DFT results

According to DFT-HSE06, substitutional hydrogen on an oxygen site, H_O, in amorphous indium gallium zinc oxide (In:Ga:Zn = 1:2:1) (remark: a learned potential made the glass; not checked against measurements) has a standard deviation over sites of the reaction energy per H of filling the vacancy from H2 gas (charge 0 when empty and +1 when filled, Fermi level at the conduction band minimum) of 0.33 eV and a standard deviation over sites of the reaction energy per H of filling the vacancy from H2 gas (charge +2 when empty and +1 when filled, Fermi level at the conduction band minimum) of 0.53 eV.
At the DFT-HSE06 level, Mg at the Hf position neighboring a vacancy on the O sublattice (Mg_Hf–V_O) in monoclinic HfO2 (space group P21/c) (charge -1, spin 1/2, on the O site with 3 Hf at a mean 2.08 Å, about C1 symmetry, nucleus: Hf with 7 O at 2.05 to 2.25 Å, 3.38 Å from the atom with the most spin) (remark: hardly checked against measurements for such a metal; the orbital term is left out, and may be large; the isotropic part lacks core polarization) shows a principal ¹⁷⁷Hf hyperfine value (smallest in size) of 19.3 MHz, a principal ¹⁷⁷Hf hyperfine value (middle in size) of 20.1 MHz and a principal ¹⁷⁷Hf hyperfine value (largest in size) of 21.2 MHz.